Calculated properties

crystal & space group & functional & formation energy [eV per atom] \\
\hline
ScGa₄Al₃N₈ & Pm & PET-OMat-S (machine-learned potential) & -0.98 \\
Ag₃Au₃Sb₂ & R3m & PET-OMat-S (machine-learned potential) & 0.10 \\